At the WC level, ScNi4Au [F-43m] shows a mean density of states in a window of roughly ±0.2 eV centred on E_F of 1.069 states/eV per atom.

At the PBEsol level, BaPdH6 [R-3m, no. 166] shows an elastic modulus C13 of 22.72 GPa, an elastic modulus C33 of 46.96 GPa, an elastic modulus C44 of 19.44 GPa, a Poisson's ratio (Hill) of 0.259, a longitudinal acoustic velocity (polycrystalline average) of 3.586 km/s and a transverse sound velocity v_t of the polycrystalline aggregate of 2.045 km/s.

According to MACE-MPA-0 (machine-learned potential), Nb4Rh4Sn3Sb [P-43m] has a VRH shear modulus G of 61.20 GPa, a Hill Young's modulus E_H of 164.5 GPa, an elastic modulus C11 of 241.9 GPa, an elastic modulus C12 of 143.3 GPa, an elastic modulus C44 of 70.67 GPa and a Poisson's ratio (Hill) of 0.344.

At the HSE06 level, VZn3 [Pm-3m, no. 221] (remark: doubtful: it includes the strain energy of another functional's geometry) shows an E_form of -0.02 eV atom⁻¹.

At the PBEsol level, ordered Ga0.75Al0.25Sb0.75As0.25 [Cm, no. 8] shows a theoretical band-gap energy of 0.27 eV.

According to PET-OMAD-S (machine-learned potential), ordered In0.75Ga0.25P [P-43m, no. 215] has an average lattice thermal conductivity at 300 K of 41.73 W m-1 K-1 and a Tr(κ_L)/3 at 300 K with zero isotopic mass variance of 42.37 W m-1 K-1.

According to PET-OMAD-S+D3(BJ) (machine-learned potential), BeMg2Zn2Te5 [R3m] (+2.4% uniaxial strain along [1-100]) has a cell volume per atom of 28.0 A^3/atom.

According to r²SCAN, La2NSeF [C2/m, no. 12] has an E_form of -2.71 eV atom⁻¹.